Simulation summary

Formula  Case  Method  Remark  Average initial-state O 1s core-level binding energy shift relative to the same atoms in the defect-free structure [eV]
a-InGaZnO4 (low density, 5.53 g/cc)  14 O atoms (those within 4 Å of the defect) at an O vacancy holding one H (charge +1; as H on metal; the missing O was bonded to 3 In and 1 Zn; nearest metals In at 1.8 Å, In at 2.5 Å, In at 2.8 Å, In at 2.9 Å and Zn at 3.0 Å)  r2SCAN  not checked against measurements; a learned potential made the glass; without the cell's charged background, about 0.2 eV higher per unit of positive charge  0.14